Compound, Space group, Method, Remark, net magnetization [μB/atom]
Nb5S2, I4/mmm, r2SCAN+rVV10, -, 0.00
monoclinic NbTlOI4, C2, r2SCAN+rVV10, -, 0.00
cubic Sc3SbTe3, I4132, r²SCAN, -, 0.00
tetragonal zirconium monosulfide, P4/nmm, r²SCAN, -, 0.00
η-Zn2Mg, -, r²SCAN, -, 0.00
PbAs2O4, P21/c, r²SCAN, -, 0.00
orthorhombic Hf2LiN3, Cmcm, r²SCAN, -, 0.00
TiNbSn, Cmcm, r²SCAN, -, 0.00
tetragonal Al4Co3Mn, I4/mmm, r²SCAN, the magnetic order is undecided, 0.00
FeB-type titanium monosilicide, -, PBEsol, -, 0.00
4H-gallium monoselenide, -, HSE06+D3, -, 0.00
triclinic CdC2O2N2H6I2, P-1, r2SCAN+rVV10, -, 0.00
tetragonal CdAg2SiTe4, I-4, r²SCAN, -, 0.00
tetragonal NbZrN2, P4/mmm, r2SCAN+rVV10, -, 0.00
LuRhGe2, Immm, r2SCAN+rVV10, -, 0.00
Tl2SrTe2, R-3m, optB86b-vdW, -, 0.00